AFQMC on the volume (against r2SCAN) gives YAlCO (P63mc) a correction by AFQMC to the volume of 0.1 %.
AFQMC on the volume (against r2SCAN) predicts that boron subarsenide (B6As) has a correction by AFQMC to the volume of -0.1 %.
AFQMC on the volume (against r2SCAN) gives antiperovskite Sr3SbN a correction by AFQMC to the volume of -0.9 %.
AFQMC on the volume (against r2SCAN) predicts that ilmenite-type LiAsO3 has a correction by AFQMC to the volume of -0.7 %.